Simulation summary

## Mn<sub>4</sub>Ru<sub>8</sub>Sb<sub>3</sub>As (space group Pm-3m)
DFT (PBEsol) results
alloy formation enthalpy from the Fm-3m parent compounds MnRu<sub>2</sub>Sb and MnRu<sub>2</sub>As: 4.610 meV atom⁻¹